Compound, Symmetry, System, Functional, Remark, Result, lab value
orthorhombic Ge₃Se₂S, "Amm2, orthorhombic", -, LDA, doubtful: it includes the strain energy of another functional's geometry, mixing enthalpy with respect to Amm2 GeS and Amm2 GeSe 1.773 meV per atom, -
trigonal Y₃ScC₂Se₂(112̄0) slab, "P3m1, trigonal", film thickness 3.7 Å, PBEsol, -, surface energy 1.07 J m-2, -
orthorhombic cadmium selenide (CdSe), "Pmmn, orthorhombic", "(100)-oriented surface, film thickness 6.5 Å", LDA, -, ionization energy 6.00 eV, "CdSe (wurtzite, P63mc): ionisation energy = 6.62 eV (photothreshold)"
orthorhombic Hf₄Ni₄Bi₃Sb, "Fmm2, orthorhombic", -, PET-OMat-S (machine-learned potential), doubtful: it includes the strain energy of another functional's geometry, mixing enthalpy with respect to Pmma HfNiBi and Pmma HfNiSb -1.603 meV per atom, -